DFT results

At the band alignment (HSE06, as a correction to r²SCAN+rVV10) level, the (001) face of Br6Cd2Sr (space group #12) shows a HSE06 limiting barrier height for carriers from CdTe of 0.27 eV, an electron injection barrier from CdTe at the most stable face (HSE06) of 0.27 eV and a hole barrier height Φh from CdTe (HSE06, most stable facet) of 2.27 eV.
At the band alignment (HSE06, as a correction to r²SCAN+rVV10) level, the (110) face of seligmannite (AsCuPbS3) shows a HSE06 limiting barrier height for carriers from CdTe of -0.07 eV, an electron injection barrier from CdTe at the most stable face (HSE06) of 0.20 eV and a hole barrier height Φh from CdTe (HSE06, most stable facet) of -0.07 eV.